vacant O site near the boundary between non-crystalline SiO2 and non-crystalline InGaZnO4 (model 2), 5.4 Å into the amorphous SiO2 from interface 1, total charge 0, reaction: Si-Si + H2O → Si-OH + H-Si by r²SCAN + transition-state theory with a kT/h prefactor (remark: one path at one site in one model; may include a change elsewhere in the stack; not checked against measurements) => base-10 logarithm of the zero-point-corrected forward rate in s⁻¹ at 125 °C -15.7, base-10 logarithm of the zero-point-corrected forward rate in s⁻¹ at 400 °C -3.8, log10(k_rev/s⁻¹) with zero-point energy correction at 125 °C -17.1, log10(k_rev/s⁻¹) with zero-point energy correction at 400 °C -4.6
C DB with three Si nearest neighbours near the interface of SiO2/4H-SiC, polar faces, 0.8 Å into the 4H-SiC from interface 2, the C face, (000-1), of 4H-SiC against SiO2, total charge +1, reaction: C-H + H on an anion → bare C + H2 by HSE06 + transition-state theory with a kT/h prefactor (remark: one path at one site in one model; this method missed its lab check) => base-10 logarithm of the zero-point-corrected forward rate in s⁻¹ at 125 °C -33.8, base-10 logarithm of the zero-point-corrected forward rate in s⁻¹ at 400 °C -14.5, log10(k_rev/s⁻¹) with zero-point energy correction at 125 °C 7.0, log10(k_rev/s⁻¹) with zero-point energy correction at 400 °C 9.6
a regular Hf-O bond near the interface of amorphous HfO2 on amorphous InGaZnO4, 1.5 Å into the amorphous HfO2 from interface 2, total charge 0, reaction: Hf-O + H2 → Hf-H + H-O by RPBE + transition-state theory with a kT/h prefactor (remark: one path at one site in one model; more than one step, with one saddle converged; not checked against measurements) => base-10 logarithm of the zero-point-corrected forward rate in s⁻¹ at 125 °C 1.6, base-10 logarithm of the zero-point-corrected forward rate in s⁻¹ at 400 °C 6.4, log10(k_rev/s⁻¹) with zero-point energy correction at 125 °C 7.4, log10(k_rev/s⁻¹) with zero-point energy correction at 400 °C 9.9
regular network In-O bond near the interface of a-In3GaZn2O8 with an a-HfO2 overlayer, 2.3 Å into the amorphous In3GaZn2O8 from interface 1, total charge 0, reaction: among the atoms of In-O + HF, a step that breaks O-H and forms O-H by RPBE + transition-state theory with a kT/h prefactor (remark: one path at one site in one model; a more direct path may be much lower; not checked against measurements) => base-10 logarithm of the zero-point-corrected forward rate in s⁻¹ at 125 °C -4.6, base-10 logarithm of the zero-point-corrected forward rate in s⁻¹ at 400 °C 2.8, log10(k_rev/s⁻¹) with zero-point energy correction at 125 °C -0.1, log10(k_rev/s⁻¹) with zero-point energy correction at 400 °C 5.4
an O vacancy near the interface of amorphous Al2O3 on amorphous InGaZn4O7, 6.7 Å into the amorphous InGaZn4O7 from interface 2, total charge +2, reaction: H in the O vacancy + H on a nearby anion → the vacancy + H2 by r²SCAN + transition-state theory with a kT/h prefactor (remark: one path at one site in one model; may include a change elsewhere in the stack; not checked against measurements) => base-10 logarithm of the zero-point-corrected forward rate in s⁻¹ at 125 °C -5.1, base-10 logarithm of the zero-point-corrected forward rate in s⁻¹ at 400 °C 2.5, log10(k_rev/s⁻¹) with zero-point energy correction at 125 °C 3.9, log10(k_rev/s⁻¹) with zero-point energy correction at 400 °C 7.8
regular In-O bond near the amorphous Al2O3/bixbyite In2O3(001) interface, 0.6 Å into the bixbyite In2O3 from interface 2, total charge 0, reaction: In-O + H2O → In-OH + H-O by HISS + transition-state theory with a kT/h prefactor (remark: one path at one site in one model; the reactants have a lower arrangement; not checked against measurements) => base-10 logarithm of the zero-point-corrected forward rate in s⁻¹ at 125 °C 5.3, base-10 logarithm of the zero-point-corrected forward rate in s⁻¹ at 400 °C 8.6
trivalent silicon center bonded to two Si and one O near the interface of (001) silicon with a SiO2 interlayer capped by HfO2 (model 2), 0.5 Å into the Si from interface 1, the upper (001) face of Si against SiO2, total charge +1, reaction: Si-H + H in a bond of the channel → bare Si + H2 by HSE06 + transition-state theory with a kT/h prefactor (remark: one path at one site in one model; this method missed its lab check) => base-10 logarithm of the zero-point-corrected forward rate in s⁻¹ at 125 °C -1.0, base-10 logarithm of the zero-point-corrected forward rate in s⁻¹ at 400 °C 4.9, log10(k_rev/s⁻¹) with zero-point energy correction at 125 °C 2.9, log10(k_rev/s⁻¹) with zero-point energy correction at 400 °C 7.2
unsaturated Si bond on an Si atom bonded to one Ge, one O and one Si near the interface of HfO2/SiO2 on Si0.75Ge0.25(001) with the in-plane lattice constant of Si, 0.6 Å into the Si0.75Ge0.25 from interface 1, the upper (001) face of Si0.75Ge0.25 against SiO2, total charge 0, reaction: Si-H + H2O → Si-OH + H2 by r²SCAN + transition-state theory with a kT/h prefactor (remark: one path at one site in one model; not checked against measurements) => base-10 logarithm of the zero-point-corrected forward rate in s⁻¹ at 125 °C -29.4, base-10 logarithm of the zero-point-corrected forward rate in s⁻¹ at 400 °C -11.9
near-interface oxygen vacancy in a-HfO2/a-SiO2, 2.0 Å into the amorphous HfO2 from interface 1, total charge 0, reaction: among the atoms of the O vacancy + H2, a step that breaks Hf-H, Hf-O, Hf-H, Hf-O, Hf-O and Hf-H and forms Hf-O, Hf-H, Hf-O, Hf-O, Hf-O, Hf-O, Hf-H, Hf-H and O-Si by HSE06 + transition-state theory with a kT/h prefactor (remark: one path at one site in one model; a more direct path may be much lower; may include a change elsewhere in the stack; the start differs between HSE06 and r2SCAN; not checked against measurements) => base-10 logarithm of the zero-point-corrected forward rate in s⁻¹ at 125 °C 9.2, base-10 logarithm of the zero-point-corrected forward rate in s⁻¹ at 400 °C 11.0
Si dangling bond backed by two O and one Si near the SiO2/Si(110) interface, 1.4 Å into the amorphous SiO2 from interface 1, total charge 0, reaction: Si-H → H in one of that atom's back bonds by HSE06 + transition-state theory with a kT/h prefactor (remark: one path at one site in one model; the bonds that change differ from those named; a lower spin state wasn't relaxed; this method missed its lab check) => base-10 logarithm of the zero-point-corrected forward rate in s⁻¹ at 125 °C -21.2, base-10 logarithm of the zero-point-corrected forward rate in s⁻¹ at 400 °C -7.0, log10(k_rev/s⁻¹) with zero-point energy correction at 125 °C 1.1, log10(k_rev/s⁻¹) with zero-point energy correction at 400 °C 6.2
a Si dangling bond (backed by three Si) near the interface of SiO2 on Si0.75Ge0.25(001) strained to Si, 0.8 Å into the Si0.75Ge0.25 from interface 2, total charge 0, reaction: Si-H + H′2 → Si-H′ + HH′ by RPBE + transition-state theory with a kT/h prefactor (remark: one path at one site in one model; the same calculation in HSE06 missed its lab check) => base-10 logarithm of the zero-point-corrected forward rate in s⁻¹ at 125 °C -16.5, base-10 logarithm of the zero-point-corrected forward rate in s⁻¹ at 400 °C -4.3, log10(k_rev/s⁻¹) with zero-point energy correction at 125 °C -16.5, log10(k_rev/s⁻¹) with zero-point energy correction at 400 °C -4.3
N dangling bond bonded to two Si, close to the interface of Si3N4 on polar Al0.25Ga0.75N faces, 1.8 Å into the amorphous Si3N4 from interface 2, the N face, (000-1), of Al0.25Ga0.75N against Si3N4, total charge 0, reaction: among the atoms of N• + H2, a step that breaks N-H and N-H and forms N-Si, N-H and Si-H by HISS + transition-state theory with a kT/h prefactor (remark: one path at one site in one model; a more direct path may be much lower; the dangling bond's spin starts on another atom; more than one step, with one saddle converged; not checked against measurements) => base-10 logarithm of the zero-point-corrected forward rate in s⁻¹ at 125 °C -16.0, base-10 logarithm of the zero-point-corrected forward rate in s⁻¹ at 400 °C -4.0
an N vacancy near the interface of SiO2 on GaN(1-100), 1.7 Å into the GaN from interface 1, total charge +2, reaction: H in the N vacancy → the vacancy + H on a nearby anion by HISS + transition-state theory with a kT/h prefactor (remark: one path at one site in one model; not checked against measurements) => base-10 logarithm of the zero-point-corrected forward rate in s⁻¹ at 125 °C -11.2, base-10 logarithm of the zero-point-corrected forward rate in s⁻¹ at 400 °C -1.1, log10(k_rev/s⁻¹) with zero-point energy correction at 125 °C -8.2, log10(k_rev/s⁻¹) with zero-point energy correction at 400 °C 0.6
regular network Al-O bond near the interface of a-In3GaZn2O8 with an a-Al2O3 overlayer, 2.8 Å into the amorphous Al2O3 from interface 2, total charge 0, reaction: Al-O + H2O → Al-OH + H-O by HSE06 + transition-state theory with a kT/h prefactor (remark: one path at one site in one model; the bonds that change differ from those named; may include a change elsewhere in the stack; not checked against measurements) => base-10 logarithm of the zero-point-corrected forward rate in s⁻¹ at 125 °C 8.2, base-10 logarithm of the zero-point-corrected forward rate in s⁻¹ at 400 °C 10.3
near-interface Ge dangling-bond defect (three Ge–Ge back bonds) in the nitrided GeO2/Ge(001) stack, 0.9 Å into the Ge from interface 2, total charge 0, reaction: Ge• + H2 → Ge-H + H by LC-ωPBE + transition-state theory with a kT/h prefactor (remark: one path at one site in one model; the released atom ends up bonded, not free; not checked against measurements) => base-10 logarithm of the zero-point-corrected forward rate in s⁻¹ at 125 °C -3.8, base-10 logarithm of the zero-point-corrected forward rate in s⁻¹ at 400 °C 3.3, log10(k_rev/s⁻¹) with zero-point energy correction at 125 °C 5.4, log10(k_rev/s⁻¹) with zero-point energy correction at 400 °C 8.7
normal Si-Si bond near the interface between Si(001) and Si4O5N2, 1.0 Å into the Si from interface 1, total charge 0, reaction: Si-Si + H2O → Si-OH + H-Si by RPBE + transition-state theory with a kT/h prefactor (remark: one path at one site in one model; not checked against measurements) => base-10 logarithm of the zero-point-corrected forward rate in s⁻¹ at 125 °C -11.8, base-10 logarithm of the zero-point-corrected forward rate in s⁻¹ at 400 °C -1.4, log10(k_rev/s⁻¹) with zero-point energy correction at 125 °C -7.2, log10(k_rev/s⁻¹) with zero-point energy correction at 400 °C 1.3
N vacancy near the interface of a Si3N4 layer on the polar faces of GaN, 5.1 Å into the amorphous Si3N4 from interface 1, the Ga face, (0001), of GaN against Si3N4, total charge +1, reaction: among the atoms of the N vacancy + H2, a step that breaks Si-N, Si-N and H-H and forms H-Si, N-Si, Si-H, Si-H and Si-N by HISS + transition-state theory with a kT/h prefactor (remark: one path at one site in one model; a more direct path may be much lower; not checked against measurements) => base-10 logarithm of the zero-point-corrected forward rate in s⁻¹ at 125 °C 5.7, base-10 logarithm of the zero-point-corrected forward rate in s⁻¹ at 400 °C 8.9
a Ge dangling bond (backed by two Ge and one Si) near the interface of SiO2 on relaxed Si0.25Ge0.75(001), 0.5 Å into the Si0.25Ge0.75 from interface 2, total charge +1, reaction: Ge-H + H on an anion → bare Ge + H2 by HISS + transition-state theory with a kT/h prefactor (remark: one path at one site in one model; the same calculation in HSE06 missed its lab check) => base-10 logarithm of the zero-point-corrected forward rate in s⁻¹ at 125 °C 7.7, base-10 logarithm of the zero-point-corrected forward rate in s⁻¹ at 400 °C 10.0, log10(k_rev/s⁻¹) with zero-point energy correction at 125 °C 9.3, log10(k_rev/s⁻¹) with zero-point energy correction at 400 °C 11.0
an O vacancy near the interface of amorphous Al2O3 on amorphous InGa3Zn2O8, 6.7 Å into the amorphous InGa3Zn2O8 from interface 2, total charge +1, reaction: H in the O vacancy → the vacancy + H on a nearby anion by HISS + transition-state theory with a kT/h prefactor (remark: one path at one site in one model; more than one step, with one saddle converged; not checked against measurements) => base-10 logarithm of the zero-point-corrected forward rate in s⁻¹ at 125 °C -7.5, base-10 logarithm of the zero-point-corrected forward rate in s⁻¹ at 400 °C 1.1
oxygen vacancy near the HfO2/Si(001) interface, 0.3 Å into the amorphous HfO2 from interface 1, the upper (001) face of Si against HfO2, total charge 0, reaction: among the atoms of the O vacancy + H2, a step that breaks Si-H, Si-H and O-Hf and forms Si-H and Si-H by RPBE + transition-state theory with a kT/h prefactor (remark: one path at one site in one model; a more direct path may be much lower; not checked against measurements) => base-10 logarithm of the zero-point-corrected forward rate in s⁻¹ at 125 °C 2.3, base-10 logarithm of the zero-point-corrected forward rate in s⁻¹ at 400 °C 6.8, log10(k_rev/s⁻¹) with zero-point energy correction at 125 °C 6.1, log10(k_rev/s⁻¹) with zero-point energy correction at 400 °C 9.1
regular network In-O bond near the interface of a-InGaZnO4 with an a-Al2O3 overlayer, 2.0 Å into the amorphous InGaZnO4 from interface 1, total charge 0, reaction: In-O + H2 → In-H + H-O by r²SCAN + transition-state theory with a kT/h prefactor (remark: one path at one site in one model; the bonds that change differ from those named; not checked against measurements) => base-10 logarithm of the zero-point-corrected forward rate in s⁻¹ at 125 °C 3.9, base-10 logarithm of the zero-point-corrected forward rate in s⁻¹ at 400 °C 7.8, log10(k_rev/s⁻¹) with zero-point energy correction at 125 °C -2.2, log10(k_rev/s⁻¹) with zero-point energy correction at 400 °C 4.2
near-interface oxygen vacancy in a-HfO2/a-InGaZn4O7, 0.2 Å into the amorphous HfO2 from interface 1, total charge +2, reaction: H in the O vacancy + H on a nearby anion → the vacancy + H2 by HISS + transition-state theory with a kT/h prefactor (remark: one path at one site in one model; may include a change elsewhere in the stack; not checked against measurements) => base-10 logarithm of the zero-point-corrected forward rate in s⁻¹ at 125 °C 0.0, base-10 logarithm of the zero-point-corrected forward rate in s⁻¹ at 400 °C 5.5, log10(k_rev/s⁻¹) with zero-point energy correction at 125 °C -4.3, log10(k_rev/s⁻¹) with zero-point energy correction at 400 °C 2.9
near-interface oxygen vacancy in a-Al2O3/a-SiO2, 0.5 Å into the amorphous SiO2 from interface 1, total charge +1, reaction: H in the O vacancy → the vacancy + H on a nearby anion by HSE06 + transition-state theory with a kT/h prefactor (remark: one path at one site in one model; more than one step, with one saddle converged; not checked against measurements) => base-10 logarithm of the zero-point-corrected forward rate in s⁻¹ at 125 °C -9.2, base-10 logarithm of the zero-point-corrected forward rate in s⁻¹ at 400 °C 0.1
two-Si-backed N dangling-bond trap near the Si3N4-on-Si(001) interface, 1.6 Å into the amorphous Si3N4 from interface 1, total charge 0, reaction: N-H → bare N + H on a nearby anion by r²SCAN + transition-state theory with a kT/h prefactor (remark: one path at one site in one model; not checked against measurements) => base-10 logarithm of the zero-point-corrected forward rate in s⁻¹ at 125 °C -2.5, base-10 logarithm of the zero-point-corrected forward rate in s⁻¹ at 400 °C 4.0